Crystal & Symmetry & System & Theory & Remark & Result \\
\hline
Ni$_{3}$Sb$_{2}$ & Ibam, #72 & +2% biaxial strain in the (001) plane & HSE & - & density of states within about 0.2 eV of the Fermi energy 0.322 states/eV per atom; energy relative to the unstrained structure 7.411 meV/atom; mean in-plane normal stress in the tension-positive convention 3.753 GPa \\
ReCr5 & Cmmm & - & mBEEF & - & density of states within about 0.2 eV of the Fermi energy 0.821 states/eV per atom \\
Ru$_{7}$Nb & Fm$\bar{3}$m, #225 & - & r²SCAN & doubtful & density of states within about 0.2 eV of the Fermi energy 0.917 states/eV per atom \\
Zr$_{4}$PSe$_{5}$ & C2/m, #12 & - & r²SCAN+D3(BJ)-ATM+SOC & - & density of states within about 0.2 eV of the Fermi energy 0.319 states/eV per atom \\